DFT (LDA) gives layered perovskite La2Ag2Ti3O10 an effective mass of electrons of 0.56 m₀.

MACE-MPA-0 (machine-learned potential) gives Ca2H3PO6 [#189] (uniaxially strained by +3.6% along [0001]) a mean atomic volume of 11.4 Å³ per atom.